Simulation summary

According to HSE06+D3(BJ), a neutral Pt vacancy (next to 6 Te) in PtSeTe [P-3m1] (36-atom cell) has a density of states N(E) averaged over approximately E$_F$ ± 0.4 eV of 0.307 states/eV per atom.